At the PET-MAD level, the (0001) surface of rhombohedral Li$_2$Pt$_2$In (R$\bar{3}$m) shows a machine learning force field (MLFF) energy of nondissociative CO$_2$ adsorption at MLFF-relaxed geometries of -1.78 eV.